Simulation summary

SOGGA11 gives TlSeO2F (P21/m, no. 11) (remark: doubtful) a mean electron mass of 1.06 electron masses.
r²SCAN+D3(BJ) gives HgGeO3 (R-3c) a mean electron mass of 0.13 electron masses.
r2SCAN predicts that Li2CaPbCl6 (R3, no. 146) (+3% uniaxial deformation along [0001]) has a mean electron mass of 1.16 electron masses.
optB86b-vdW+U gives chalcopyrite copper aluminium diselenide (I-42d, no. 122) a mean electron mass of 0.14 electron masses.